compound  symmetry  system  theory  γ_avg [J/m²]  mean direction-averaged surface stress (tensile positive) [N/m]
Zr3TaC4  Pm-3m, #221  (100) slab, ZrTaC2 termination above Zr2C2 and, on the other side, Zr2C2 termination above ZrTaC2  DFT-r2SCAN  1.64  3.0